Computed values

When the gas-phase ion-pair formation e⁻ + Cu(NMe2) → Cu⁻ + NMe2⁺ (rearranged) + e⁻ is calculated with r2SCAN-D4//ωB97X-D3(BJ) (remark: not checked against measurements), the thermodynamic threshold energy at 0 K is 6.64 eV.
When the gas-phase dissociative ionization e⁻ + MgPhCl → MgPh⁺ + Cl + 2 e⁻ is calculated with r2SCAN-D4//ωB97X-D3(BJ) (remark: not checked against measurements), the thermodynamic threshold energy at 0 K is 11.45 eV.
We ran r2SCAN-D4//ωB97X-D3(BJ) on the gas-phase dissociative ionization e⁻ + ZrCl3(dmae) → ZrCl2(dmae)⁺ + Cl + 2 e⁻ (dmae: 2-dimethylaminoethoxo) (remark: not checked against measurements) and found that its thermodynamic threshold energy at 0 K is 10.62 eV.
When Fe(C4H6)⁻ formation from gaseous Fe(C6H6)(C4H6) by electron-induced dipolar dissociation with loss of C6H6⁺ (ligand: butadiene) is calculated with r2SCAN-D4//ωB97X-D3(BJ) (remark: not checked against measurements; the double hybrid and the other functionals disagree; a ground state's spin is unsure), the thermodynamic threshold energy at 0 K is 10.84 eV.
When the gas-phase dissociative ionization e⁻ + NbF5(NHMe2) → NbF4(NHMe2)⁺ + F + 2 e⁻ is calculated with r2SCAN-D4//ωB97X-D3(BJ) (remark: not checked against measurements), the thermodynamic threshold energy at 0 K is 12.37 eV.
When the gas-phase dissociative electron attachment e⁻ + MoO2(NH2)(iPr-amd) → MoO(NH2)(iPr-amd)⁻ + O (iPr-amd: N,N'-diisopropylacetamidinato) is calculated with PBE0-D3(BJ)//ωB97X-D3(BJ) (remark: not checked against measurements), the thermodynamic threshold energy at 0 K is 5.51 eV.
We ran ωB97M-V//ωB97X-D3(BJ) on the gas-phase ion-pair formation e⁻ + Zr(OMe)4(SMe2) → Zr(OMe)4⁻ + Me2S⁺ + e⁻ (remark: not checked against measurements) and found that its thermodynamic threshold energy at 0 K is 9.49 eV.
When the gas-phase ion-pair formation e⁻ + SnCl3(hfac) → SnCl2(hfac)⁺ + Cl⁻ + e⁻ (hfac: hexafluoroacetylacetonato) is calculated with r2SCAN-D4//ωB97X-D3(BJ) (remark: not checked against measurements), the thermodynamic threshold energy at 0 K is 7.38 eV.